Calculated properties

formula; case; theory; remark; result
amorphous InGaZnO4; O atom (bonded to 1 In and 1 Ga at 1.79 to 2.02 Å), defect-free, quenched sample 8; r2SCAN; "such values missed their lab check; a learned potential made the glass"; "¹⁷O NMR quadrupolar coupling parameter C_Q -6.05 MHz; electric field gradient asymmetry parameter 0.47"
OH-covered a-SiO2 with 4.1 OH nm⁻²; reaction O-H* + SiH2(NHtBu)2 → O-SiH2(NHtBu)* + tBuNH2 (first ligand exchange), 1.45 nm² supercell; rev-vdW-DF2//r2SCAN+rVV10; "r2SCAN+rVV10 missed its lab check on barriers; one patch of a glass that a learned potential made"; "ΔE‡ (from the adsorbed state) 0.30 eV; transition-state energy relative to the separated reactants -0.86 eV; Eb,rev referenced to the adsorbed products 0.47 eV; overall barrier height, largest energy difference between any state and a later, higher one, counting desorption 0.48 eV"